DFT results

With PET-MAD-S 1.6+D3(BJ) (machine-learned potential), we obtain for the (110) surface of Fr2ScAgCl6 in Fm-3m (14.7 Å film) a γ_surf of 0.35 J/m².
Calculations on Hf3ZrO8 in I-42m with MACE-MPA-0 (machine-learned potential) yield a formation energy per atom of -3.64 eV per atom.
With LDA, we obtain for YAlCO in R-3m (remark: doubtful: it includes the strain energy of another functional's geometry) a formation energy per atom of -1.81 eV per atom.
With HSE06, we obtain for MgCuP in P63/mmc a N(E) within ~0.4 eV of EF of 0.047 states/eV per atom.
With HLE17, we obtain for Hf6CuAs2 in P31m a N(E) within ~0.4 eV of EF of 0.822 states/eV per atom.
Calculations on Y3AlInN5 in Imm2 with SevenNet-0 (machine-learned potential) yield a max. Γ phonon freq. (computed cell) of 593.7 1/cm.
With optPBE-vdW, we obtain for the (10-11) surface of Nb3W2Mo2 in R-3m (3.8 Å film) a N(E) within ~0.2 eV of EF of 1.301 states/eV per atom.
Calculations on Zn25Cd2 in C2/m (close pair) with CHGNet 0.3.0 (machine-learned potential) yield a pair interaction energy (negative = attractive) of 0.004 eV.
With r2SCAN, we obtain for the (10-10) surface of La3Pt2CuIn3 in P-62m (20.0 Å film) a N(E) within ~0.2 eV of EF of 0.653 states/eV per atom.
With HISS, we obtain for the (1 0 0) surface of Cd5SSe4 in I-4 (14.3 Å film) a conduction band minimum below the vacuum level of 4.73 eV.
With HSE06, we obtain for tribarium silicate (Ba3SiO5) in P-43m a formation energy per atom of -2.96 eV per atom.
With PBEsol, we obtain for hafnium diantimonide (HfSb2) in I4/mcm a N(E) within ~0.4 eV of EF of 0.316 states/eV per atom.